Simulation summary

Task: estimate the r2SCAN+rVV10 result for the reaction SiHCl3(g) + H* → SiHCl2* + HCl(g) (exchange with a surface group; the two bonds swap partners) at a surface Si atom on hydrogen-terminated Si(001)-2×1 surface (2.36 nm² cell).
Answer: Si-Si internuclear distance across the new bond in the optimized product structure 2.33 angstrom